First-principles data

AlGa2As3 (Cmc21) (ordered, space group Cmc21, 44% unlike pairs) was studied in DFT-PBEsol, where its energy relative to the Cmc21 order with 33% unlike pairs equals 0.617 meV/atom.